Simulation summary

crystal, symmetry, system, theory, remark, result
Ti2FeCoAl8, I4/mmm, on the lattice of Mn2FeCoAl8, DFT (PBEsol), -, mean distance to the nearest neighbour 2.523 Å; mean distance from the Ti site to its 8 nearest neighbours 2.635 Å
HfSnS4, "P-3m1, No. 164", with the lattice vectors of HfTiS4, r²SCAN+D3(BJ), -, mean distance to the nearest neighbour 2.521 Å; mean distance from the Sn site to its 6 nearest neighbours 2.529 Å
Cd3InAlS6, "R3m, No. 160", with the lattice vectors of Zn3InAlS6, r²SCAN+D3(BJ), -, mean distance to the nearest neighbour 2.380 Å; mean distance from the Cd site to its 4 nearest neighbours 2.403 Å
Ba2LaRuO6, P-1, "+1% biaxial strain in the (100) plane, other dimensions held", HSE06 hybrid DFT, not the ground state, mean distance to the nearest neighbour 2.166 Å; shortest distance from Ba to its first shell of neighbours 2.795 Å; longest distance from Ba to its first shell of neighbours 3.316 Å